Computed values

We ran r2SCAN+rVV10 on the reaction Si(SiH3)4(g) → Si(SiH3)3* + SiH3* (dissociative adsorption) at the two atoms of one dimer (bare Ge and bare Ge) on otherwise hydrogen-covered germanium (001)-(2×1) surface (2.56 nm² cell) and found that its distance between Si and Ge at the transition state, the shorter of two bonds the reaction forms is 2.55 Å, its TS bond distance Si-Ge, longer of the two bonds formed in the reaction is 3.03 Å, its transition-state interatomic distance of the Si–Si bond broken in the reaction is 2.50 Å and its lower bound on the magnitude of the imaginary frequency at the transition state is 181 cm⁻¹.
When the reaction SiH3CH3(g) → SiH2CH3* + H* (dissociative adsorption) at the two atoms of one dimer (bare Ge and bare Ge) on clean Ge0.875Sn0.125(001)-(2×1) surface, pseudomorphically strained to Ge (−1.9% strain) (2.56 nm² cell) is calculated with r2SCAN+rVV10 (remark: one random arrangement of the alloy), the d(Si–Ge) at the TS (bond formed) is 2.76 Å, the d(H–Ge) at the TS (bond formed) is 1.65 Å, the TS bond length of the Si–H bond that is cleaved is 1.80 Å and the lower bound on the magnitude of the imaginary frequency at the transition state is 303 cm⁻¹.